DFT results

Task: estimate the PBE0-D3(BJ)/SMD//B3LYP-D4 result for the [Ga(OH)3-OSi(OH)3]⁻ + HF2⁻ reaction (Ga–O bond cleavage, aqueous, cluster model of Ga silicate) (plus 3 explicit H2O, etchant conc. 1 M, route beginning with attachment of the incoming group to the metal) (remark: this method missed its lab check; continuum solvation is poor at so high a charge; the metal has fewer neighbors than in many solids, so may react far more easily than its film; the metal may hold too few waters; ωB97M-V's barriers on metals are below measured ones; forms with a further bridge, which can be much lower, were left out).
Answer: Gibbs energy of activation at 25 °C taken as the largest increase from the reactants or any preceding minimum 39.9 kJ/mol and decadic logarithm of the Eyring–Polanyi rate per bond in s⁻¹ at 25 °C with etchant at 1 mol dm⁻³ 5.8

Q: What does r²SCAN-D4/SMD//B3LYP-D4 give for the aqueous cleavage of the Si-H bond of Si(OH)3-H by acid hydrolysis with H3O⁺ (3 further explicit waters, etchant at 1 mol/L, associative path) (remark: this method missed its lab check; probably too high, as the hydronium must stay beside the bond)?
A: The Gibbs energy of activation at 25 °C taken as the largest increase from the reactants or any preceding minimum is 99.6 kJ/mol and the decadic logarithm of the Eyring–Polanyi rate per bond in s⁻¹ at 25 °C with etchant at 1 mol dm⁻³ is -4.7.

Task: estimate the PBE0-D3(BJ)/SMD//B3LYP-D4 result for hydrolytic cleavage of the silicon–oxygen bond of the SiO2 model compound SiF3-OSi(OH)3 by H2O in an aqueous medium (alternative associative route rather than the lowest found, in neat water with 6 additional explicit waters) (remark: this method missed its lab check; rough, as a constrained structure stands in for a saddle).
Answer: Gibbs energy of activation at 25 °C taken as the largest increase from the reactants or any preceding minimum 32.7 kJ/mol

Task: estimate the r²SCAN-D4/SMD//B3LYP-D4 result for the aqueous cleavage of the Ge-Ge bond of Ge(OH)3-GeH3 (a cluster model of germanium) by acid hydrolysis with H3O⁺ (3 further explicit waters, etchant at 1 mol/L, an alternative to the lowest path found, direct path with no adduct) (remark: this method missed its lab check; probably too high, as the hydronium must stay beside the bond; ωB97M-V's barriers for Ge and SiGe are far above those from measured etch rates).
Answer: Gibbs energy of activation at 25 °C taken as the largest increase from the reactants or any preceding minimum 194.5 kJ/mol

Task: estimate the LC-ωPBE-D3(BJ)/SMD//B3LYP-D4 result for the aqueous oxidation of the Si-Si bond of Si(OH)3-SiH2BH3⁻ (a cluster model of boron-doped silicon) by peracetic acid (etchant conc. 1 M, 3 added explicit waters, alternate to the lowest path located, single-step oxidation mechanism) (remark: this method missed its lab check).
Answer: Gibbs energy of activation at 25 °C taken as the largest increase from the reactants or any preceding minimum 108.1 kJ/mol

Q: What does LC-ωPBE-D3(BJ)/SMD//B3LYP-D4 give for the aqueous cleavage of the Si-O bond of Si(OH)3-OPO(OH)2 (a cluster model of phosphosilicate glass) by OH⁻ with N(CH3)4⁺ (microsolvated by 3 additional H2O, c(preassociated etchant) = 1 mol/L, competing associative path, not the lowest path found) (remark: this method missed its lab check)?
A: The Gibbs energy of activation at 25 °C taken as the largest increase from the reactants or any preceding minimum is 51.6 kJ/mol.

Q: What does ωB97M-V/SMD//B3LYP-D4 give for the cleavage of the Mo–O bond by aqueous OH⁻ in the MoO2(OH)-OMoO2OH cluster model of MoO3 (with 3 extra water molecules treated explicitly, 1 mol L⁻¹ etchant, via hydrolysis) (remark: this method missed its lab check; the metal has fewer neighbors than in many solids, so may react far more easily than its film; the metal may hold too few waters; ωB97M-V's barriers on metals are below measured ones; forms with a further bridge, which can be much lower, were left out)?
A: The Gibbs energy of activation at 25 °C taken as the largest increase from the reactants or any preceding minimum is 29.8 kJ/mol and the decadic logarithm of the Eyring–Polanyi rate per bond in s⁻¹ at 25 °C with etchant at 1 mol dm⁻³ is 7.6.

Q: What does r²SCAN-D4/SMD//B3LYP-D4 give for the aqueous oxidation of the Ge-Si bond of Ge(OH)-Si at a corner of a ten-atom cage cut from silicon and capped with H, as on a (111) face, with Si elsewhere (a cluster model of SiGe) by peracetic acid (multistep oxidation in 1 M etchant with 3 extra explicit solvent waters) (remark: this method missed its lab check; ωB97M-V's barriers for Ge and SiGe are far above those from measured etch rates)?
A: The Gibbs energy of activation at 25 °C taken as the largest increase from the reactants or any preceding minimum is 68.8 kJ/mol and the decadic logarithm of the Eyring–Polanyi rate per bond in s⁻¹ at 25 °C with etchant at 1 mol dm⁻³ is 0.7.

Task: estimate the ωB97M-V/C-PCM//B3LYP-D4 result for the oxidation of the Si–C bond in low-k OSG (modeled as a Si(OSiH3)(OH)2-CH3 cluster) by H2O2 in water (multistep oxidation in 1 M etchant with 3 extra explicit solvent waters) (remark: this method missed its lab check; probably too high, as this functional overestimates saddles with a long O-O bond).
Answer: Gibbs energy of activation at 25 °C taken as the largest increase from the reactants or any preceding minimum 172.1 kJ/mol and decadic logarithm of the Eyring–Polanyi rate per bond in s⁻¹ at 25 °C with etchant at 1 mol dm⁻³ -17.4

Q: What does ωB97M-V/SMD//B3LYP-D4 give for the aqueous cleavage of the Si-O bond of Si(SiH3)3-OH (a cluster model of silicon) by OH⁻ (associative pathway, 3 additional explicit waters, etchant concentration 1 mol/L) (remark: this method missed its lab check)?
A: The Gibbs energy of activation at 25 °C taken as the largest increase from the reactants or any preceding minimum is 52.3 kJ/mol, the decadic logarithm of the Eyring–Polanyi rate per bond in s⁻¹ at 25 °C with etchant at 1 mol dm⁻³ is 3.6 and the log_10 of the second-order transition-state theory rate constant per bond in M⁻¹ s⁻¹ (25 °C, dilute limit) is 6.8.

Task: estimate the LC-ωPBE-D3(BJ)/SMD//B3LYP-D4 result for the aqueous cleavage of the Si-O bond of Si-OH at a corner of the cube Si8O12, whose other corners bear H (a cluster model of SiO2) by water (associative mechanism, in pure water, 3 extra water molecules treated explicitly) (remark: this method missed its lab check).
Answer: Gibbs energy of activation at 25 °C taken as the largest increase from the reactants or any preceding minimum 93.1 kJ/mol and log10 of the Eyring rate constant per bond (s⁻¹) in pure water at 25 °C -3.5

Task: estimate the PBE0-D3(BJ)/SMD//B3LYP-D4 result for the cleavage of the Ga–N bond by aqueous HF2⁻ in the Ga(OH)F(H2O)-NHGa(OH)2(H2O) cluster model of GaN (microsolvated by 3 additional H2O, etchant at 1 M, associative route (new group binds the metal first), not the lowest identified) (remark: this method missed its lab check; the metal has fewer neighbors than in many solids, so may react far more easily than its film; the metal may hold too few waters; ωB97M-V's barriers on metals are below measured ones; forms with a further bridge, which can be much lower, were left out).
Answer: Gibbs energy of activation at 25 °C taken as the largest increase from the reactants or any preceding minimum 56.6 kJ/mol